Computed values

Within hybrid DFT (HSE06), RbIn2Te4 (P-1) is found to have a calculated energy band gap of 1.48 eV.

Within r²SCAN+rVV10, Cs8Ga27As19 (R3) is found to have a mass per unit volume of 5.62 g/cm^3 and a cohesive energy of 3.14 eV per atom.